## NbB2 on 4H-SiC(000-1)
r2SCAN results
interface energy: 1.35 J/m²